Computed values

[r2SCAN+U+rVV10] EuNi(OH)2Cl2 [P3m1]: computed band-gap energy = 0.00 eV
[HSE06] YVO3 [P63cm]: maximum absolute local magnetic moment on V (atomic-sphere integration) = 1.46 Bohr magnetons [experimental value: YVO3 (phase not stated): ordered moment 1 μB (for V, C-type phase between 77 and 116 K, noncollinear, neutron scattering)]
[r2SCAN] MnFe2NiN [P4/mmm]: imaginary part of the dielectric constant due to interband transitions at 0.5 eV = 39, imaginary part of the dielectric constant due to interband transitions at 0.75 eV = 30, imaginary part of the dielectric constant due to interband transitions at 1 eV = 27, imaginary part of the dielectric constant due to interband transitions at 1.25 eV = 23, imaginary part of the dielectric constant due to interband transitions at 1.5 eV = 18, imaginary part of the dielectric constant due to interband transitions at 2 eV = 14
[r2SCAN] W2Rh9Zn [P4/mmm]: bare conduction-electron plasma energy E_p = 4.93 eV, lowest principal unscreened plasma frequency = 4.05 eV, α_s (opaque sample) = 32 %, fraction of daylight transmitted by a 10-nm-thick film = 7 %, width of the energy range where the principal components of Re ε differ in sign = 0.00 eV, avg. Im ε_inter for λ from 800 to 2500 nm = 57